Computed values

ZnInGaO4 [R3m], Fe on Ga's site by r2SCAN, against HSE06's band edges → depth of the donor charge transition level from the CBM 1.65 eV, min(E_T − E_V, E_C − E_T) for the deepest defect level 1.36 eV, defect emission peak energy 0.76 eV, defect capture barrier E_b (classical) 0.16 eV
MgO, Zn substituting for Mg (Zn_Mg) by r2SCAN, against HSE06's band edges → depth of the donor charge transition level from the CBM 5.60 eV, min(E_T − E_V, E_C − E_T) for the deepest defect level 0.94 eV